BaCo2Ge (space group P63/mmc) was studied in SevenNet-l3i5 (machine-learned potential) (remark: without LO-TO splitting), where its highest optical phonon frequency at Γ equals 296 1/cm. Within PET-OMat-S (machine-learned potential), Nb$_{4}$CrMn$_{3}$ intermetallic (space group P4/mmm, tetragonal) (remark: without LO-TO splitting) is found to have a highest optical phonon frequency at Γ of 292 1/cm. Within DFT-LDA, HgAsSb (space group P3m1, trigonal) is found to have a volume per atom of 23.8 Å³ per atom. Within DFT-LDA, Ge$_{2}$S$_{2}$SeTe (space group Cm, monoclinic) (at p = 1 GPa) is found to have a theoretical E$_{gap}$ of 0.00 eV.